1. Rb$_{2}$Zn$_{2}$O$_{3}$ (Pbam): r2SCAN ρ 4.39 g/cc, energy above the lowest-energy combination of other phases 95 meV/atom, cohesive energy 3.27 eV atom⁻¹
2. BaCu$_{2}$Te$_{2}$ (Pnma): HSE06 calculated minimum direct energy gap 1.28 eV, calculated E$_{gap}$ with SO coupling 1.10 eV
3. Zn$_{7}$Al (Fm-3m): r2SCAN V/N 15 Å3/atom
4. K$_{2}$Ge$_{3}$O$_{7}$ (C2/c): HSE06 calculated band gap E$_{g}$ 4.4 eV
5. BiNiTe (P2$_{1}$3): linear response in PBEsol electron-phonon coupling parameter λ$_{el}$-ph 0.30
6. Li$_{2}$Cu$_{3}$Be (R-3m): r2SCAN V/N 12 Å3/atom
7. PbCd$_{5}$Ti$_{7}$O$_{20}$ (P1): r2SCAN ρ 6.26 g/cc, energy above the lowest-energy combination of other phases 75 meV/atom, cohesive energy 5.51 eV atom⁻¹
8. Ag3Sn2Sb (P63/mmc): r2SCAN net magnetization 0.0 μB/atom
9. SrBe$_{3}$O$_{4}$ (P-62c): r2SCAN+rVV10 (remark: without LO-TO splitting) ω$_{max}$(Γ) 1012 1/cm
10. ZrTe3 (P21/m): r2SCAN+D4 ρ 6.58 g/cc, energy above the lowest-energy combination of other phases -10 meV/atom, total DOS at the Fermi energy 0.30 per eV per atom; vs experiment: density = 6970 kg/m³
11. ReP (Pnma): r2SCAN ρ 13.17 g/cc, energy above the lowest-energy combination of other phases 65 meV/atom, cohesive energy 5.79 eV atom⁻¹, total DOS at the Fermi energy 0.57 per eV per atom; vs experiment: ReP (phase not stated): density = 12 g/cm³
12. RbSn$_{2}$BrF$_{4}$ (Fmm2): r2SCAN+rVV10 ρ 4.67 g/cc, cohesive energy 3.85 eV atom⁻¹
13. Ca$_{3}$InAs$_{3}$ (Pnma): BEEF-vdW formation enthalpy -1.0 eV atom⁻¹
14. TaOI$_{2}$ (C2/m): r2SCAN+rVV10 ρ 6.97 g/cc, energy above the lowest-energy combination of other phases -15 meV/atom, cohesive energy 5.00 eV atom⁻¹
15. CrGa$_{4}$ (Im-3m): r2SCAN net magnetization 0.0 μB/atom
16. K2TiWO6 (Fm-3m): HSE06 calculated band gap E$_{g}$ 2.6 eV
17. CaIrSn (P-62m): r2SCAN ρ 9.08 g/cc, energy above the lowest-energy combination of other phases 46 meV/atom, cohesive energy 4.73 eV atom⁻¹, total DOS at the Fermi energy 0.45 per eV per atom
18. PbTeO$_{3}$ (P2$_{1}$/c): rev-vdW-DF2 formation enthalpy -1.2 eV atom⁻¹
19. α-MoSi2 (I4/mmm): r2SCAN ρ 6.30 g/cc, cohesive energy 5.46 eV atom⁻¹, total DOS at the Fermi energy 0.068 per eV per atom; vs experiment: density = 6.3 g/cm³ (tetragonal C11, directly measured)
20. YCo4B (P6/mmm): PBE formation enthalpy -0.3 eV atom⁻¹
21. rhombohedral Sb$_{2}$Te$_{3}$: r2SCAN+D4 with independent particles and r2SCAN+D4's gap, where absorption reaches 1 per μm optical absorption edge taken at α = 1 μm⁻¹ 0.52 eV
22. Cs$_{2}$Ge$_{3}$O$_{7}$ (P-42$_{1}$m), gap: G0W0: the Bethe-Salpeter equation (on r2SCAN's bands, from G0W0's gap) calculated first bright exciton energy (based on the G0W0 gap) 4.89 eV
23. ZnIBr$_{2}$Cl (C2/c): r2SCAN+rVV10 ε(0) 7
24. Rb$_{2}$AgSbI$_{6}$ (R-3): HSE06 calculated band gap E$_{g}$ 1.4 eV
25. BeMoSe$_{2}$S (P3m1): HSE06+D3 calculated band gap E$_{g}$ 1.2 eV
26. Lu$_{6}$YOs$_{3}$ (P4mm): r2SCAN net magnetization 0.0 μB/atom
27. Li2HgBr4 (Pmn21): r2SCAN+rVV10 frequency of the lowest-lying optic mode at the zone centre 23 1/cm, top of the phonon spectrum at Γ with the LO–TO correction applied 371 1/cm, average frequency ω$_{avg}$ of the polar lattice vibrations 67 1/cm
28. Pb$_{2}$TiO$_{4}$ (Imm2): r2SCAN net magnetization 0.0 μB/atom
29. Li$_{2}$Rh$_{2}$PdZn (P-6m2): PBEsol electrical resistivity due to phonon scattering at 300 K along the least resistive direction 6.84 μΩ cm, ratio of the largest to the smallest principal resistivity 8.46, Ziman resistivity ρ$_{e}$-ph at T = 77 K 1.50 μΩ cm, relative temperature coefficient of the electron-phonon resistivity, d(ln ρ)/dT, at 300 K 0.36 % per K, electron momentum relaxation time at 300 K (Drude model) 16.0 fs, unscreened plasma energy ħω_p calculated with the PBEsol functional 5.63 eV
30. NbGeSb (P4/nmm): r2SCAN+rVV10 net magnetization 0.0 μB/atom
31. ThMn2Ge2 (I4/mmm): r2SCAN maximum atomic magnetic moment μ$_{max}$ 3.60 μB, magnetic polarization J 0.00 T, absolute DOS spin polarization at E$_{F}$ 0.0 %, E(lowest non-FM order) − E(FM) -135 meV per magnetic atom; vs experiment: ThMn2Ge2 (phase not stated): ordered moment = 1.8 μB (for Mn, 80 K, approximate, common to the compound series, neutron diffraction)
32. Hg9O (R-3m): r2SCAN V/N 24 Å3/atom